RPBE//rev-vdW-DF2 run on AlH(CH3)2 adsorbed on O-precovered (16.7 nm⁻²) Al-terminated RuAl(100), surface cell area 1.07 nm² (remark: the same calculation in rev-vdW-DF2 missed its lab check on clean surfaces; the surface itself rearranges; an adsorbed state may be short-lived; it may split as it lands; the layer has a lower arrangement that the search missed) finished: adsorption energy E_ads (negative = bound) = -1.19 eV, adsorption energy difference from the bare surface (positive if weaker) = 0.09 eV
vdW-DF2 run on Si(OEt)4 adsorbed on Ru(0001), with a quarter layer of O in hcp hollows (2×2), adsorbed without dissociation, 0.99/nm² (remark: not checked against measurements) finished: adsorption energy (negative if bound) = -1.00 eV
HSE06-D3//r²SCAN+rVV10 run on SiH2Cl2 on (2×1) Si0.5Ge0.5(100) with the dimer dangling bonds saturated by chlorine, one Cl per dimer atom, adsorbed without dissociation, 0.82/nm² (remark: not checked against measurements; one random arrangement of the alloy) finished: adsorption energy (negative if bound) = -0.32 eV
rev-vdW-DF2//r²SCAN+rVV10 run on Si2Cl6 adsorbed on a free sheet of graphene, coverage 0.77 per nm², intact (remark: not checked against measurements) finished: adsorption energy (negative if bound) = -0.46 eV